formula & space group & functional & remark & energy of formation [eV/atom] & observed \\
\hline
HfTiSi4 (hafnium titanium silicide) & No. 11 & r²SCAN & doubtful: it includes the strain energy of another functional's geometry & -0.54 & - \\
NbMoS4 (niobium molybdenum sulfide) & No. 12 & LDA & - & -1.23 & - \\
TiRuNb2O8 (titanium ruthenium niobium oxide) & No. 21 & PBEsol & - & -2.37 & - \\
GeSb2Se2Te2 & R3m & optB86b-vdW & - & -0.18 & - \\
Sr2TiRuO6 (strontium titanium ruthenium oxide) & No. 123 & PBE & - & -2.50 & - \\
Sn2SiGeO8 & No. 65 & PBEsol & - & -1.95 & - \\
WGeSi & No. 63 & RPBE & doubtful: it includes the strain energy of another functional's geometry & -0.07 & - \\
alpha-quartz germanium dioxide & - & PBE & doubtful: it includes the strain energy of another functional's geometry & -1.55 & formation enthalpy -132.58 kcal/mol (hexagonal, 298 K, fluorine bomb calorimetry) \\
InGaAl4N6 (indium gallium aluminum nitride) & No. 8 & LDA & doubtful: it includes the strain energy of another functional's geometry & -1.29 & - \\
TaNb2CN2 & No. 71 & PET-OMat-S (machine-learned potential) & - & -0.84 & - \\
Sn2Si7Ge & Cm & MACE-MPA-0 (machine-learned potential) & - & 0.08 & - \\
zinc-blende aluminum phosphide & No. 216 & PBE & doubtful: it includes the strain energy of another functional's geometry & -0.64 & formation enthalpy -166.5 kJ/mol (single crystal, 298 K) \\
Be2YNbSi2 & P-3m1 & PET-OMat-S (machine-learned potential) & - & -0.57 & - \\
scandium oxide (Sc2O3) & No. 164 & PW91 & doubtful: it includes the strain energy of another functional's geometry & -3.51 & Sc2O3 (Ia-3): formation enthalpy -1909.9 kJ/mol, or -3.959 eV/atom (298 K) \\
InLiO (indium lithium oxide) & No. 123 & LDA & - & -1.36 & - \\
ZnSiCS & No. 160 & r²SCAN+D3(BJ) & doubtful: it includes the strain energy of another functional's geometry & 0.21 & - \\